Computed values

* decomposition of chemisorbed or physisorbed CH<sub>2</sub>CC to surface-bound CHCC and H on Al/Ni-terminated NiAl(110): RPBE//rev-vdW-DF2 activation barrier relative to the adsorbed reactant 1.37 eV
* surface reaction N<sub>2</sub>H<sub>4</sub>(ads) → 2 NH<sub>2</sub>(ads) on Ru(0001) with 1.3 preadsorbed Cp ligands per nm², lateral cell area: 1.59 nm²: RPBE//rev-vdW-DF2 activation barrier relative to the adsorbed reactant 0.43 eV, reverse E<sub>a</sub> relative to isolated adsorbed products 2.12 eV
* the reaction NH2* → NH* + H* on Ni/Si-terminated NiSi(010) (axes b < a < c): rev-vdW-DF2 (remark: this method missed its lab check) activation barrier relative to the adsorbed reactant 1.07 eV
* CH<sub>2</sub>NCH* dissociation to CH<sub>2</sub>N* + CH* over the Ru/Si-terminated CsCl-type RuSi(110) slab: r2SCAN+rVV10//rev-vdW-DF2 (remark: the same calculation in rev-vdW-DF2 missed its lab check) activation barrier relative to the adsorbed reactant 0.99 eV